When the (110) surface of CoPt2 [I41/amd] (5.4 Å film) is calculated with DFT-r2SCAN, the density of states N(E) averaged over approximately EF ± 0.2 eV is 0.907 states/eV per atom, the DOS spin polarization near EF is -36.02 % and the largest on-site spin moment is 2.338 Bohr magnetons.
When the (1 1 0) face of cubic TiFe2Rh [F-43m, No. 216] (film 8.3 angstroms in thickness) is calculated with DFT-PBEsol (remark: doubtful), the density of states N(E) averaged over approximately EF ± 0.2 eV is 0.761 states/eV per atom, the DOS spin polarization near EF is -38.22 % and the largest on-site spin moment is 2.882 Bohr magnetons.
We ran v2-sregTM on the (1 1 0) face of tetragonal Ni3Ga2Al [P4/mmm, No. 123] (film 8.1 angstroms in thickness) and found that its density of states N(E) averaged over approximately EF ± 0.2 eV is 0.511 states/eV per atom.
We ran DFT-HSE06 on the (10-10) face of trigonal In2GaAs2Sb [P-3m1, No. 164] (film 13.6 angstroms in thickness) and found that its density of states N(E) averaged over approximately EF ± 0.2 eV is 0.452 states/eV per atom.
When Pt3Cu4Al [R3m] is calculated with DFT-r2SCAN, the density of states N(E) averaged over approximately EF ± 0.2 eV is 0.472 states/eV per atom.
We ran HISS on the (10-10) surface of SnAs [P63/mmc] (3.4 Å film) and found that its density of states N(E) averaged over approximately EF ± 0.2 eV is 0.380 states/eV per atom.
When the (1 1 1) face of L12 UPb3 (film 10.9 angstroms in thickness) is calculated with PBEsol+SOC (remark: not the ground state; doubtful), the density of states N(E) averaged over approximately EF ± 0.2 eV is 1.640 states/eV per atom, the largest on-site spin moment is 2.030 Bohr magnetons and the highest atom-resolved orbital moment mL in absolute value is 3.388 Bohr magnetons.
When a (11-20)-oriented slab of Fe6Co (film thickness ~10 Å, {321}-oriented with respect to the parent cubic axes) is calculated with DFT (LDA), the density of states N(E) averaged over approximately EF ± 0.2 eV is 1.065 states/eV per atom, the DOS spin polarization near EF is -7.09 % and the largest on-site spin moment is 2.820 Bohr magnetons.
We ran DFT-HSE06 on the (1 1 0) face of tetragonal Au3InSb2 [I4/mmm, No. 139] (film 11.2 angstroms in thickness) and found that its density of states N(E) averaged over approximately EF ± 0.2 eV is 0.367 states/eV per atom.
When tetragonal Ru4Ir4Co [I4/mmm, No. 139] is calculated with DFT-r2SCAN, the density of states N(E) averaged over approximately EF ± 0.2 eV is 0.879 states/eV per atom.
When the (1 0 0) face of tetragonal BaSn2Ge2 [I4/mmm, No. 139] (film 4.9 angstroms in thickness) is calculated with DFT-r2SCAN, the density of states N(E) averaged over approximately EF ± 0.2 eV is 0.504 states/eV per atom.
When orthorhombic Y2Cu2Ga [Cmmm, No. 65] is calculated with DFT-PBEsol, the density of states N(E) averaged over approximately EF ± 0.2 eV is 0.704 states/eV per atom.
When tetragonal ScPtCu [I4mm, No. 107] is calculated with BEEF-vdW, the density of states N(E) averaged over approximately EF ± 0.2 eV is 0.528 states/eV per atom and the mean Fermi speed is 4.272 10⁵ m/s.
When Ba2SrMg [P4mm] is calculated with DFT-PBEsol, the density of states N(E) averaged over approximately EF ± 0.2 eV is 1.427 states/eV per atom, the mean Fermi speed is 2.506 10⁵ m/s, the polycrystalline shear modulus in the Voigt-Reuss-Hill approximation is 7.26 GPa, the polycrystalline Young's modulus (Hill) is 18.12 GPa, the C11 is 22.27 GPa and the C12 is 4.01 GPa.
When the (10-10) face of trigonal HfNb2C3 [P-3m1, No. 164] (film 8.3 angstroms in thickness) is calculated with r2SCAN+SOC, the density of states N(E) averaged over approximately EF ± 0.2 eV is 0.352 states/eV per atom.
We ran DFT-r2SCAN on hexagonal MnFe3 [P63/mmc, No. 194] and found that its density of states N(E) averaged over approximately EF ± 0.2 eV is 0.677 states/eV per atom, its DOS spin polarization near EF is -58.22 % and its largest on-site spin moment is 3.808 Bohr magnetons.
We ran DFT-r2SCAN on the (110) surface of Y4AgAl3 [P4/mmm] (12.6 Å film) and found that its density of states N(E) averaged over approximately EF ± 0.2 eV is 0.642 states/eV per atom.
We ran DFT-PBEsol on the (0 1 0) face of monoclinic PtSeTe [P21/m, No. 11] (film 7.8 angstroms in thickness) (remark: doubtful) and found that its density of states N(E) averaged over approximately EF ± 0.2 eV is 0.599 states/eV per atom.
We ran DFT-PBEsol on the (11-20) face of rhombohedral Mg2Au4AgAl [R-3m, No. 166] (film 11.4 angstroms in thickness) and found that its density of states N(E) averaged over approximately EF ± 0.2 eV is 0.315 states/eV per atom.
We ran r2SCAN+SOC on the (1 0 0) face of tetragonal WRh3 [I4/mmm, No. 139] (film 9.5 angstroms in thickness) and found that its density of states N(E) averaged over approximately EF ± 0.2 eV is 0.837 states/eV per atom.
When the (1 1 0) face of monoclinic Sr3Au4Cu2 [C2/m, No. 12] (film 8.3 angstroms in thickness) is calculated with DFT-PBEsol, the density of states N(E) averaged over approximately EF ± 0.2 eV is 0.376 states/eV per atom.
We ran mTASK on the (1 0 0) face of tetragonal Y5InTe4 [I4/m, No. 87] (film 9.6 angstroms in thickness) and found that its density of states N(E) averaged over approximately EF ± 0.2 eV is 0.390 states/eV per atom.
When the (1 1 0) face of tetragonal InSn3Se4 [P4/mmm, No. 123] (film 14.8 angstroms in thickness) is calculated with HSE03 (remark: doubtful: the k-mesh, or the interpolation on it, may be too coarse), the density of states N(E) averaged over approximately EF ± 0.2 eV is 0.206 states/eV per atom.
We ran DFT (LDA) on the (10-10) face of hexagonal Mg6In2Ga [P-62m, No. 189] (film 20.8 angstroms in thickness) (remark: doubtful: the k-mesh, or the interpolation on it, may be too coarse) and found that its density of states N(E) averaged over approximately EF ± 0.2 eV is 0.307 states/eV per atom.